Formula; Symmetry; Method; Elastic constant C12 [GPa]; Elastic constant C44 [GPa]; Largest spin moment on one atom [μB]; Poisson's ratio (Hill average)
MgMnAu2; Fm-3m; GGA-PBEsol; 107.9; 71.73; 3.940; 0.365